- reaction H2* → 2 H* on Al-terminated θ-CuAl2(001) precovered with 7.5 I per nm², lateral cell area: 1.46 nm²: RPBE//rev-vdW-DF2 (remark: the surface itself rearranges; the layer rearranges into a higher form than its reference, and a lower one may exist; may include a further rebuilding of the surface) reaction barrier measured from the adsorbed reactant 1.47 eV, reverse activation barrier from the separately adsorbed products 1.07 eV, Ea,app (from the gas-phase reactant) 1.49 eV, ΔETS relative to the clean surface (gas-phase reference for both) 0.74 eV